K4NaAt5 [R-3m, rhombohedral]
functional: GGA-PBEsol
elastic stiffness c13: 9.75 GPa
elastic stiffness c33: 16.85 GPa
elastic stiffness c44: 9.31 GPa
VRH Poisson's ratio: 0.295
aggregate compressional wave velocity V_P: 2.045 km/s
polycrystalline transverse sound velocity: 1.103 km/s

nickel monoselenide [P42/mnm, tetragonal]
functional: N12-SX
computed electronic band gap: 0.00 eV

ZrTiSi [P4/nmm, tetragonal], (100) facet, 9.4 Å slab
functional: WC
near-Fermi-level density of states (DOS, window half-width ≈ 0.2 eV): 1.154 states/eV per atom

Y2Cu3Zn4Al [P-4m2, tetragonal], neutral aluminum interstitial (Al_i), supercell of 40 atoms
functional: r²SCAN
near-Fermi-level density of states (DOS, window half-width ≈ 0.4 eV): 0.475 states/eV per atom

chalcopyrite magnesium silicon arsenide, indium-on-silicon substitution (In_Si), 1 of 16 replaced
functional: rMS-RPBEl
remark: doubtful: it includes the strain energy of another functional's geometry
substitution energy: 0.92 eV

Nb2CuCS2 [P3m1], (11-20) surface, 5.0 Å film
functional: LDA
near-Fermi-level density of states (DOS, window half-width ≈ 0.2 eV): 0.274 states/eV per atom

MgRh2 [Fd-3m], Pt substituting for Rh, 1 in 16
functional: WC
near-Fermi-level density of states (DOS, window half-width ≈ 0.4 eV): 1.003 states/eV per atom

BaHfP2 [C2/m, monoclinic]
functional: LDA
computed electronic band gap: 0.00 eV

Sc2In3GaN6 [P3m1, trigonal], neutral gallium antisite on the scandium site (Ga_Sc) (site 1 of 2), 36-atom cell, chemical potentials of the pure elements
functional: LDA
remark: doubtful: it includes the strain energy of another functional's geometry
energy of formation: 4.26 eV

Nb2B3 [Cmcm, orthorhombic], (001) facet, 9.3 Å slab
functional: HSE
remark: doubtful: it includes the strain energy of another functional's geometry
surface energy γ: 3.29 J/m2

H4MnPO5F [P-1, triclinic], chromium-on-manganese substitution (Cr_Mn), 1 of 4 replaced
functional: r2SCANh
computed widest gap in the density of states around E_F: 2.878 eV
computed E_gap (HOMO-LUMO): 2.878 eV
net μ_spin per cell: 19 Bohr magnetons
largest local spin magnetic moment μ_spin: 4.621 Bohr magnetons

MgAg2Cu, (100) slab, thickness ≈ 10 Å, indexed as {110} in the underlying tetragonal cell, Pd substituted for the outermost Ag
functional: HSE12s+SOC
remark: doubtful
near-Fermi-level density of states (DOS, window half-width ≈ 0.2 eV): 0.226 states/eV per atom

europium(III) vanadate, (001) slab, ≈11-Å-thick layer
functional: HSEsol
conduction band minimum below the vacuum level: 5.55 eV

Hf6Si2P [P-62m], (10-10) surface, 18.6 Å film
functional: r²SCAN
average nearest-neighbor distance: 2.701 Å
geometric slab thickness excluding atomic radii: 17.13 Å
minimum nearest-neighbour distance: 2.600 Å

ZrAu2Ga [Fm-3m, cubic]
functional: GGA-PBEsol
remark: without LO-TO splitting
highest optical phonon frequency at Γ: 142 cm⁻¹

NdRu2Ge2 [I4/mmm], (100) surface, 6.3 Å film
functional: vdW-DF2
near-Fermi-level density of states (DOS, window half-width ≈ 0.2 eV): 0.743 states/eV per atom